| crystal | system | theory | remark | result |
|---|---|---|---|---|
| isolated system of one neutral beryllium atom and one neutral ruthenium atom | lowest electronic state found, head-on collision, by centre-of-mass energy | scalar-relativistic ωB97M-V | not checked against measurements | distance of closest approach r_0 at E = 1 eV 1.467 Å; distance of closest approach r_0 at E = 3 eV 1.377 Å; distance of closest approach r_0 at E = 10 eV 1.200 Å; distance of closest approach r_0 at E = 30 eV 0.985 Å; distance of closest approach r_0 at E = 100 eV 0.751 Å; distance of closest approach r_0 at E = 300 eV 0.542 Å |
| isolated system of one neutral calcium atom and one neutral rhodium atom | lowest electronic state found, head-on collision, by centre-of-mass energy | scalar-relativistic ωB97M-V | not checked against measurements | distance of closest approach r_0 at E = 1 eV 1.691 Å; distance of closest approach r_0 at E = 3 eV 1.605 Å; distance of closest approach r_0 at E = 10 eV 1.449 Å; distance of closest approach r_0 at E = 30 eV 1.260 Å; distance of closest approach r_0 at E = 100 eV 1.018 Å; distance of closest approach r_0 at E = 300 eV 0.803 Å |
| isolated system of one neutral iodine atom and one neutral gold atom | lowest electronic state found, head-on collision, by centre-of-mass energy | scalar-relativistic MP2 | not checked against measurements | distance of closest approach r_0 at E = 1 eV 1.977 Å; distance of closest approach r_0 at E = 3 eV 1.900 Å; distance of closest approach r_0 at E = 10 eV 1.742 Å; distance of closest approach r_0 at E = 30 eV 1.537 Å; distance of closest approach r_0 at E = 100 eV 1.277 Å; distance of closest approach r_0 at E = 300 eV 1.035 Å |
| isolated system of one neutral silicon atom and one neutral copper atom | lowest electronic state found, head-on collision, by centre-of-mass energy | scalar-relativistic ωB97M-V | not checked against measurements | distance of closest approach r_0 at E = 1000 eV 0.4614 Å; distance of closest approach r_0 at E = 3000 eV 0.3077 Å |
| an isolated pair of neutral Li and Rh atoms | lowest electronic state found, head-on collision, by centre-of-mass energy | scalar-relativistic MP2 | not checked against measurements | distance of closest approach r_0 at E = 1000 eV 0.321 Å; distance of closest approach r_0 at E = 3000 eV 0.1881 Å |
| isolated system of one neutral zirconium atom and one neutral gold atom | lowest electronic state found, head-on collision, by centre-of-mass energy | scalar-relativistic Hartree-Fock | not checked against measurements | distance of closest approach r_0 at E = 1000 eV 0.727 Å; distance of closest approach r_0 at E = 3000 eV 0.530 Å |
| an isolated pair of neutral Si and Ca atoms | lowest electronic state found, head-on collision, by centre-of-mass energy | scalar-relativistic Hartree-Fock | not checked against measurements | distance of closest approach r_0 at E = 1 eV 2.169 Å; distance of closest approach r_0 at E = 3 eV 1.996 Å; distance of closest approach r_0 at E = 10 eV 1.602 Å; distance of closest approach r_0 at E = 30 eV 1.261 Å; distance of closest approach r_0 at E = 100 eV 0.960 Å; distance of closest approach r_0 at E = 300 eV 0.670 Å |
| isolated system of one neutral oxygen atom and one neutral rubidium atom | lowest electronic state found, head-on collision, by centre-of-mass energy | scalar-relativistic LDA | not checked against measurements | distance of closest approach r_0 at E = 1000 eV 0.4231 Å; distance of closest approach r_0 at E = 3000 eV 0.2742 Å |
| an isolated pair of neutral Na and Co atoms | lowest electronic state found, head-on collision, by centre-of-mass energy | scalar-relativistic Hartree-Fock | not checked against measurements | distance of closest approach r_0 at E = 3000 eV 0.2739 Å |
| isolated system of one neutral bromine atom and one neutral technetium atom | lowest electronic state found, head-on collision, by centre-of-mass energy | scalar-relativistic Hartree-Fock | not checked against measurements | distance of closest approach r_0 at E = 1000 eV 0.637 Å; distance of closest approach r_0 at E = 3000 eV 0.4593 Å |
| isolated system of one neutral oxygen atom and one neutral xenon atom | lowest electronic state found, head-on collision, by centre-of-mass energy | scalar-relativistic ωB97M-V | not checked against measurements | distance of closest approach r_0 at E = 1000 eV 0.4761 Å; distance of closest approach r_0 at E = 3000 eV 0.3093 Å |
| isolated system of one neutral calcium atom and one neutral cesium atom | lowest electronic state found, head-on collision, by centre-of-mass energy | scalar-relativistic PBE0 | not checked against measurements | distance of closest approach r_0 at E = 1000 eV 0.611 Å; distance of closest approach r_0 at E = 3000 eV 0.4205 Å |
| isolated system of one neutral niobium atom and one neutral gold atom | lowest electronic state found, head-on collision, by centre-of-mass energy | scalar-relativistic PBE0 | not checked against measurements | distance of closest approach r_0 at E = 1 eV 1.962 Å; distance of closest approach r_0 at E = 3 eV 1.870 Å; distance of closest approach r_0 at E = 10 eV 1.687 Å; distance of closest approach r_0 at E = 30 eV 1.464 Å; distance of closest approach r_0 at E = 100 eV 1.200 Å; distance of closest approach r_0 at E = 300 eV 0.966 Å |
| isolated system of one neutral silicon atom and one neutral vanadium atom | lowest electronic state found, head-on collision, by centre-of-mass energy | scalar-relativistic PBE0 | not checked against measurements | distance of closest approach r_0 at E = 1000 eV 0.4399 Å; distance of closest approach r_0 at E = 3000 eV 0.2879 Å |
| isolated system of one neutral oxygen atom and one neutral zirconium atom | lowest electronic state found, head-on collision, by centre-of-mass energy | scalar-relativistic PBE0 | not checked against measurements | distance of closest approach r_0 at E = 1 eV 1.281 Å; distance of closest approach r_0 at E = 3 eV 1.249 Å; distance of closest approach r_0 at E = 10 eV 1.164 Å; distance of closest approach r_0 at E = 30 eV 1.026 Å; distance of closest approach r_0 at E = 100 eV 0.833 Å; distance of closest approach r_0 at E = 300 eV 0.643 Å |
| isolated system of one neutral strontium atom and one neutral mercury atom | lowest electronic state found, head-on collision, by centre-of-mass energy | scalar-relativistic LDA | not checked against measurements | distance of closest approach r_0 at E = 1 eV 2.523 Å; distance of closest approach r_0 at E = 3 eV 2.229 Å; distance of closest approach r_0 at E = 10 eV 1.855 Å; distance of closest approach r_0 at E = 30 eV 1.536 Å; distance of closest approach r_0 at E = 100 eV 1.223 Å; distance of closest approach r_0 at E = 300 eV 0.970 Å |